We ran DFT (LDA) on a slab model of the (10-11) surface of MgPd6Ga8 (thickness ≈ 12 Å, indices referred to the ordered cell) and found that its density of states within about 0.2 eV of the Fermi energy is 0.301 states/eV per atom.

We ran DFT-PBEsol on the (100) surface plane of Zr3GaO in Cmcm (film thickness 6.9 Å) and found that its density of states within about 0.2 eV of the Fermi energy is 0.763 states/eV per atom.

We ran r2SCAN+D4 on the (11-20) surface plane of Cd2HgZn2Se5 in R3m (film thickness 6.3 Å) (remark: doubtful: it includes the strain energy of another functional's geometry) and found that its surface energy γ is 0.42 J/m².

We ran DFT-PBEsol on a slab model of the (001) surface of Y6Ru5Ag (approx. thickness: 7 Å, orientation: {110} (parent cubic basis), substitution: Os for outermost Ru) and found that its calculated electronic band gap is 0.00 eV.

When the (110) surface plane of CdHgTe2 in I-42d (film thickness 13.8 Å) is calculated with EV93, the valence band maximum below the vacuum level is 4.78 eV.

When Ti2ZrMoSe3S5 in Cm is calculated with hybrid DFT (HSE06) (remark: doubtful: it includes the strain energy of another functional's geometry), the formation energy per atom is -1.21 eV/atom.

When the (11-20) surface plane of Ru2CoNi in P-6m2 (film thickness 3.9 Å) is calculated with DFT (r2SCAN), the net spin moment is 1.03 μB/atom.

When bulk LiInSe2 (Pna21) is measured, the band gap is 2.85 eV. When the (10-10) surface plane of LiInSe2 in R-3m (film thickness 9.0 Å) is calculated with hybrid DFT (HSE06), the calculated electronic band gap is 0.00 eV.

We ran DFT (r2SCAN) on the (010) surface plane of Hg3S2Te in Cc (film thickness 13.0 Å) and found that its conduction band minimum below the vacuum level is 4.83 eV.

We ran DFT (r2SCAN) on a Hg dopant on an Ag site (8-fold site) in Ag2ZnAlF7 in Imma (substituted fraction x = 1/8) and found that its energy of substitution is 0.86 eV.

When a neutral Ag antisite on the Cu site in Ba4Ag3Cu in Pmm2 (32-atom supercell, elemental reference states) is calculated with DFT (r2SCAN), the E_form is -0.63 eV.

When the (101) surface plane of NiCuIn4 in P4/mmm (film thickness 10.7 Å) is calculated with hybrid DFT (HSE06), the workfunction is 3.94 eV.

When the (010) surface of Ga2AlBAs4 in Cm (3.8 Å film) is calculated with hybrid DFT (HSE06), the calculated direct band gap is 2.531 eV.

We ran hybrid DFT (HSE06) on the (110) surface plane of CdZnTe2 in Pmc2_1 (film thickness 11.5 Å) and found that its valence band maximum below the vacuum level is 5.74 eV.

We ran DFT (r2SCAN) on a Sn dopant on a Ga site (next to 8 Ga and 4 Hf) in Mg2HfGa5 in C2/m (substituted fraction x = 1/20) and found that its density of states within about 0.4 eV of the Fermi energy is 0.351 states/eV per atom.

When the (110) surface plane of PtPdCu2 in Fm-3m (film thickness 8.4 Å) is calculated with r2SCAN+SOC, the surface energy γ is 1.71 J/m².